Simulation summary

InAu$_4$Sc$_2$Mg(11$\bar{2}$0) slab (R$\bar{3}$m), 9.4 Å film | r2SCAN | WF: 4.00 eV